## Ti2IrCuSn2 (I-42d)
r2SCAN results
bulk modulus B$_{0}$: 135 GPa

## F$_{6}$Pb$_{2}$Sn (Cmcm)
r2SCAN+rVV10 results
computed band gap: 3.92 eV

## chalcopyrite magnesium silicon phosphide(101) surface
r2SCAN+rVV10 results
E$_{surf}$: 1.22 J m-2

## H$_{2}$P$_{2}$Zn (C2)
r2SCAN results
theoretical density: 2.76 g/cm3
formation energy with respect to competing phases: 58 meV atom⁻¹
cohesive energy: 2.73 eV/atom

## CuGePTh(102) surface (P4/nmm)
r2SCAN results
remark: on (102), with the saddle 0.74 eV below the gas
r2SCAN activation energy for NH$_{3}$ dissociation from the gas phase: 0.00 eV

## AlCa$_{3}$P$_{3}$ (Pnma)
r2SCAN+rVV10 results
ΔH$_{f}$: -1.28 eV/atom

## FLuS (R$\bar{3}$m)
r2SCAN results
net magnetization: 0.00 Bohr magnetons per atom

## half-Heusler BiCoZr
r2SCAN results
theoretical density: 10.09 g/cm3
formation energy with respect to competing phases: -94 meV atom⁻¹
cohesive energy: 4.65 eV/atom

## Si: silicon with 3 Au added and 1 Si removed, in charge state −1, structure 9d04c4
PBEsol results
energy relative to the starting structure: -0.16 eV

## Mg2InNbO6 (P-1)
r2SCAN+rVV10 results
theoretical density: 5.04 g/cm3
cohesive energy: 5.69 eV/atom

## NdP$_{3}$SeTh (P2$_{1}$/m)
r2SCAN results
cell volume per atom: 23.3 A^3/atom

## Au$_{2}$HgTh (Pmmn)
r2SCAN results
cell volume per atom: 22.5 A^3/atom